Compound; Case; Theory; Remark; B 1s initial-state shift vs. B bound to 3 Cl in BCl₃(g) [eV]
Ge(100)-(2×1) with every dimer capped by one OH and one H, the OH groups aligned on one side of the row; "B atom (in BCl2; bonded to 2 Cl, and to O of the surface) of reacted BCl3 (split into BCl2HO (with OH from the slab, with no bond to the surface) and Cl (on Ge)), coverage 0.78 per nm²"; r2SCAN ΔSCF on r2SCAN+rVV10 geometries; "not checked against measurements; other products may be lower"; -1.62